Calculated properties

alpha-Al$_2$O$_3$ in R$\bar{3}$c, phosphorus-for-oxygen substitution (PO), charge 0, spin 1/2, about C2 symmetry, nucleus: Al with 6 O at 1.86 to 1.97 Å, 4.71 Å from the atom with the most spin, mean of 2 alike by PBEsol on HSE06 geometries → quadrupole coupling constant C$_Q$(²⁷Al) 1.86 MHz, spin density integrated over the atom's Voronoi cell 0.006 electrons
wurtzite AlN in P63mc, interstitial H next to interstitial N, charge +1, spin 1/2, about C1 symmetry, nucleus: Al with 4 N at 1.83 to 1.90 Å, 2.66 Å from the atom with the most spin by DD-PBE0 on HSE06 geometries → quadrupole coupling constant C$_Q$(²⁷Al) 13.0 MHz, spin density integrated over the atom's Voronoi cell 0.018 electrons
beta-Ga$_2$O$_3$, aluminum-oxygen pair (Al$_\text{Ga}$–O$_\text{i}$), charge +1, spin 1/2, on the Ga site with 6 O at a mean 2.00 Å, about C1 symmetry, nucleus: Al with 6 O at 1.84 to 1.98 Å, part of the defect, 1.91 Å from the atom with the most spin by PBEsol on HSE06 geometries → quadrupole coupling constant C$_Q$(²⁷Al) -2.73 MHz, spin density integrated over the atom's Voronoi cell 0.001 electrons
α-quartz SiO$_2$ in P3$_2$21, aluminum-carbon pair (AlSi–CSi), charge 0, spin 1/2, about C1 symmetry, nucleus: Al with 4 O at 1.70 to 1.84 Å, part of the defect, 3.62 Å from the atom with the most spin by DD-PBE0 on HSE06 geometries → quadrupole coupling constant C$_Q$(²⁷Al) 13.3 MHz, spin density integrated over the atom's Voronoi cell 0.000 electrons
monoclinic HfO2 in P21/c, Al on Hf's site next to N on O's site, charge +1, spin 1/2, on the O site with 3 Hf at a mean 2.08 Å, about C1 symmetry, nucleus: Al with 4 O at 1.86 to 1.89 Å and 1 N at 1.88 Å, part of the defect, 1.88 Å from the atom with the most spin by HSE06 hybrid DFT (remark: this charge is never the stable one) → quadrupole coupling constant C$_Q$(²⁷Al) -10.8 MHz, asymmetry of the EFG tensor 0.59, spin density integrated over the atom's Voronoi cell -0.002 electrons, s contribution to the site's PAW-sphere spin magnetisation -0.003 electrons, PAW-sphere p spin population of the atom -0.004 electrons, d-orbital spin population in the atom's PAW sphere 0.001 electrons